DFT results

We ran HSE06 ΔSCF on r²SCAN+rVV10 geometries on a Cl atom (bonded to Sn, and to Hf of the surface; Cl-Sn 2.57 Å, Cl-surface Hf 2.64 Å) of intact adsorbed SnCl4 on hydroxylated (-111) surface of monoclinic HfO$_2$ with 2.3 terminal and 2.3 bridging OH groups per nm² (surface coverage 0.76 nm⁻²) (remark: its lab check passed, but had no case like this; a bond of the surface opens) and found that its Cl 2p3/2 core-level binding energy (CLBE, from the surface's pre-adsorption vacuum level, aligned to one measured peak) is 204.03 eV.
When a Cl atom (bonded to Si) of intact adsorbed SiCl2 on NiSi(010) (clean surface, Pnma indexing, b = shortest axis) (surface coverage 0.89 nm⁻²) is calculated with r²SCAN ΔSCF on r²SCAN+rVV10 geometries (remark: its lab check passed, but had no case like this; the thin slab distorts; the surface is metastable, as it has a lower form; at best metastable, as a reacted form is lower), the Cl 2p3/2 core-level binding energy (CLBE, Fermi-level reference, aligned to one measured peak) is 199.17 eV.
We ran r²SCAN ΔSCF on r²SCAN+rVV10 geometries on a Cl atom (bonded to W, and to 2 Co of the surface; one of 3 alike) of intact adsorbed WCl5 on adsorbate-free Co (0001) facet (surface coverage 1.19 nm⁻²) (remark: its lab check passed, but had no case like this) and found that its Cl 2p3/2 core-level binding energy (CLBE, Fermi-level reference, aligned to one measured peak) is 199.05 eV.
We ran RPBE ΔSCF on r²SCAN+rVV10 geometries on a Cl atom (bonded to Si, and to Ta of the surface; one of 3 alike) of intact adsorbed SiCl4 on uncovered, distorted (100) face of TaN in its cubic phase (surface coverage 0.65 nm⁻²) (remark: its lab check passed, but had no case like this; the thin slab distorts; the surface is metastable, as it has a lower form; partly dissociated, with a bond stretched by over 18%; the slab is probably too thin, so it may be 0.4 eV off; at best metastable, as a reacted form is lower) and found that its Cl 2p3/2 core-level binding energy (CLBE, Fermi-level reference, aligned to one measured peak) is 199.29 eV.